First-principles data

1. Σ9 (221)[1-10] symmetric tilt grain boundary in fcc Cu, uniaxial strain along the GB normal at 0 K with no lateral strain, 40-site bicrystal supercell, shortest dimension 2.5 Å, 12 Å between GBs, E_cut = 450 eV, zero strain at the clean bicrystal length, positive in tension: r2SCAN (remark: not fully relaxed; a rearranged structure's, as it has already given way in part) normal stress σ at a strain of 18% 9.3 GPa